Within DFT-PBEsol, the (11-20) surface of strontium cadmium tin hydride SrCdSnH2 (space group P3m1) (14.2-Å-thick slab) is found to have a film thickness (nucleus to nucleus) of 13.72 Å and a min. internuclear distance of 1.811 Å.

a barium hydride(010) slab (space group Pnma) (4.1-Å-thick slab) was studied in DFT-PBEsol, where its film thickness (nucleus to nucleus) equals 2.674 Å and its min. internuclear distance equals 2.628 Å.

a HLi4P(001) slab (space group I41/a) (12.1-Å-thick slab) was studied in DFT (r2SCAN), where its film thickness (nucleus to nucleus) equals 10.62 Å.

Within DFT-PBEsol, the (0001) surface of Li3Ga2 intermetallic (space group R-3m) (4.6-Å-thick slab) is found to have a film thickness (nucleus to nucleus) of 3.992 Å.